Calculated properties

HSE predicts that Rb2SiF6 in P6_3mc has a calculated minimum direct energy gap of 9.64 eV.

r²SCAN+U gives Sr6Mn3O11 in Immm a crystal density of 5.26 g/cc and a ΔE vs. competing phases of -16 meV atom⁻¹.